thermal ALD of TiAl on Al-terminated γ-TiAl(110) from Ti(CH3)Cl3, then Al(N(CH3)2)3, then H2, doses: 10 Pa for 2 s then 100 Pa for 10 s then 100 Pa for 10 s, with 5 s purges / a mean-field microkinetic model on optB88-vdW//rev-vdW-DF2 (worse than guessing on published processes) (remark: this model missed its lab check; growth from the precursor alone may be false; the model has no sink for the precursor's carbon, so any that stays limits growth; saturation is unsure, as dense layers rebuild the surface; no growth of TiAl, with solid TiC favoured; that may be false, as this functional puts deposition too far uphill; the precursor alone deposits more if its residues can form a compound; not yet steady) / net number of Ti atoms deposited per unit area per cycle at 200 °C 0.014 atoms/nm²